Computed values

1. HfNb3N4 (space group No. 44): GGA-PBE heat of formation -1.36 eV atom⁻¹
2. BaSb2 (space group No. 12): DFT-LDA (remark: doubtful) electronic density of states near the Fermi level (within about 0.2 eV) 0.244 states/eV per atom
3. Hg2Zn2SeSTe2 (space group P3m1), -3% uniaxial strain along [0001]: Stillinger-Weber (force field) mean atomic volume 27.1 A^3/atom
4. TaP4 (space group No. 123): MACE-MPA-0 (machine-learned potential) arithmetic mean of the Voigt and Reuss shear moduli 68.52 GPa, Young's modulus (Voigt–Reuss–Hill average) 173.3 GPa, max. Γ phonon freq. (computed cell) 440.8 cm⁻¹, isotropic Poisson ratio (VRH) 0.265, polycrystalline longitudinal sound velocity 5.952 km s⁻¹, polycrystalline transverse sound velocity 3.368 km s⁻¹
5. FeRhNi2 (space group F-43m): MACE-MPA-0 (machine-learned potential) mean atomic volume 12.3 A^3/atom
6. Sn3HfO8 (space group No. 47): LAK computed E_gap 2.69 eV
7. Ag2CuLaCl6 (space group No. 225), under 2 GPa pressure: GGA-PBEsol mean atomic volume 25.0 A^3/atom
8. BiSbSTe2, sheet, +4.5% biaxial strain in its plane: HSE06@PBE computed E_gap 0.82 eV